Simulation summary

the aqueous cleavage of the Si-C bond of SiF3-CH2SiH3 (a cluster model of SiC or SiCO) by OH⁻ with N(CH3)4⁺ (3 further explicit waters, etchant at 1 mol/L, its parts already together, associative path) was studied in ωB97M-V/C-PCM//B3LYP-D4 (remark: this method missed its lab check), where its Gibbs energy of the reactant complex relative to the separated reactants (25 °C) equals 26.4 kJ/mol, its Gibbs energy of the intermediate relative to the separated reactants (adduct, 25 °C) equals -69.1 kJ/mol, its Gibbs energy of the second transition state relative to the separated reactants (Si-O forms, Si-C breaks and H transfer, 25 °C) equals 66.8 kJ/mol and its Gibbs energy of the product complex relative to the separated reactants (25 °C) equals -158.9 kJ/mol.

Within r²SCAN+rVV10, a gain peak (mostly the antisymmetric N-C stretch of CH3 bonded to N) in the infrared difference spectrum (after less before, reacting groups only, field normal to the surface, 20 cm-1 line width) of the step Hf(NMe2)4 → Hf(NMe2)3* + NMe2* on bare AlN(10$\bar{1}$0) (0.9 nm² surface cell) (remark: the product may have lower forms) is found to have a harmonic wavenumber of 1181 cm-1.

the reaction hfac* → CF2C(O)CHC(CF3)O* + F* on Al/Cu-terminated η2-CuAl(001) (axes b < c < a) (hfac: hexafluoroacetylacetonate) was studied in harmonic transition-state theory on RPBE//rev-vdW-DF2, where its log10 of the forward rate constant in s⁻¹ (200 °C) equals 12.0, its log10 of the forward rate constant in s⁻¹ (300 °C) equals 12.1, its log10 of the forward rate constant in s⁻¹ (400 °C) equals 12.1 and its log10 of the backward rate constant in s⁻¹ (300 °C, per site at unit coverages) equals -6.6.

the reaction SiIOCH(CH2N(CH3)2)(CH3)* → dmap* + SiI* on Ni/Si-terminated NiSi(010) (axes b < a < c) (dmap: 1-dimethylamino-2-propoxide) was studied in r²SCAN+rVV10//rev-vdW-DF2 (remark: the same calculation in rev-vdW-DF2 missed its lab check; the saddle has no imaginary mode on a rigid slab), where its activation barrier from the adsorbed reactant equals 0.14 eV.

Within rev-vdW-DF2, atomic silicon on Nb(110) (1.6 Si/nm², most stable site) (remark: this method missed its lab check on pure metals) is found to have an adsorption energy (Si taken from solid Si, negative if exothermic) of -0.42 eV.

Ga on As's site next to Ga on As's site in zinc-blende GaAs in F-43m (charge +1, spin 1/2, about Cs symmetry, nucleus: Ga with 3 As at 2.45 to 2.54 Å and 1 Ga at 2.56 Å, 5.14 Å from the atom with the most spin) was studied in HSE06 (remark: the ground state is unsure; the isotropic part lacks core polarization), where its isotropic ⁶⁹Ga hyperfine coupling a equals -32.6 MHz and its axial ⁶⁹Ga hyperfine coupling b (A∥ = a + 2b) equals -2.73 MHz.

Within r²SCAN+rVV10, a gain peak (mostly the O-H stretch of OH bonded to C and Hf) in the infrared difference spectrum (after less before, reacting groups only, field normal to the surface, 20 cm-1 line width) of the step O-HfCl3* + glycol → O-HfCl2(OCH2CH2OH)* + HCl (earlier: HfCl4 binds at O-H and loses Cl as HCl) on (101) surface of α-cristobalite SiO$_2$ with 4.9 Q³ silanols/nm² (1.6 nm² surface cell) (remark: not checked against measurements; the product may have lower forms) is found to have an infrared intensity gained (per cell, as that of one line of the same height) of 15 km/mol.

Within r²SCAN with half a core hole, an O atom (neighbours Ga at 1.83 Å (which has 4 O), Zn at 1.97 Å (4 O), Zn at 2.03 Å (5 O)) in amorphous GaZnO_x (Ga/Zn = 1/1) (lower-energy rearrangement of defect-free quenched sample 8, with a broadening of 1 eV, photon energies calibrated to the peak measured for ZnO) (remark: not checked against measurements; a learned potential made the glass) is found to have a peak cross-section of the O K-edge absorption (1st of 4 peaks) of 1.05 Mb, a peak cross-section of the O K-edge absorption (2nd of 4 peaks) of 0.86 Mb, a peak cross-section of the O K-edge absorption (3rd of 4 peaks) of 0.82 Mb and a peak cross-section of the O K-edge absorption (4th of 4 peaks) of 0.91 Mb.

Within CCSD(T)//ωB97X-D3(BJ), the gas-phase dissociative ionization e⁻ + AsMe2(SiMe3) → AsMe(SiMe3) + CH3⁺ + 2 e⁻ (remark: not checked against measurements) is found to have a thermochemical threshold energy at 0 K of 12.48 eV.

Si in P6$_3$/mmc (hexagonal-diamond structure, in tension along [2-1-10], other stresses relaxed) was studied in r²SCAN, where its volume change (at 1% tensile strain) equals 0.6 %, its volume change (at 2.5% tensile strain) equals 1.6 %, its volume change (at 5% tensile strain) equals 3.1 %, its volume change (at 7.5% tensile strain) equals 4.6 %, its volume change (at 10% tensile strain) equals 5.8 % and its volume change (at 12.5% tensile strain) equals 6.7 %.

N on P's site next to O on P's site in zinc-blende InP in F-43m (charge +1, Cs symmetry, local vibrational mode: the 6th highest of 6, in a phonon gap) was studied in r²SCAN (remark: its lab check passed, but had no case like this; the structure may be metastable in r2SCAN), where its isotope shift of the harmonic wavenumber (¹⁸O in place of ¹⁶O at the defect's O) equals -9.9 cm-1.

the gas-phase ligand exchange SiF4 + AlI3 → SiF3I + AlFI2 was studied in PBE0-D3(BJ)//ωB97X-D3(BJ) (remark: not checked against measurements), where its reaction enthalpy at 298 K equals 48.7 kJ/mol.

Within ωB97M-V//r²SCAN+rVV10, ZrCl$_4$ on a fluorinated bixbyite In$_2$O$_3$(111) slab with 10.1 surface F per nm² (molecular adsorption, coverage 0.56 nm⁻²) (remark: not checked against measurements; one of several forms of this termination; a bond of the surface opens) is found to have an adsorption energy (negative if bound) of -2.63 eV.

atomic N on the stepped Ru(10-15) surface (1.0 N atoms/nm², most stable site) was studied in RPBE on rescaled rev-vdW-DF2 geometries (remark: the same calculation in rev-vdW-DF2 missed its lab check on pure metals), where its adsorption energy (N taken from gaseous NH3 minus 3/2 H2, negative if exothermic) equals -0.13 eV.

Within r²SCAN, layered hexagonal (held flat) Al0.67Sc0.33N with Mg on 2.08% of the cation sites and Si on 2.08% of the cation sites (stress-free, one quasi-random Al30Sc16SiMgN48 cell) (remark: not checked against measurements) is found to have a lattice constant a of 3.438 Å and a lattice constant c of 4.280 Å.

[Sn(CH$_2$N$_5$)(CH$_3$N$_5$)(OH)]⁰(aq) (distorted trigonal pyramidal, singlet, ligand bound by 2 ring N, protonated at ring N; ligand, in any protonation state: 5-aminotetrazolate) was studied in ωB97M-V/SMD//B3LYP-D4 with no outer waters, where its lowest Wiberg bond order from Sn to the ligand's ring N equals 0.41, its highest Wiberg bond order from Sn to the ligand's ring N equals 0.49 and its Wiberg bond order from Sn to hydroxide equals 0.61.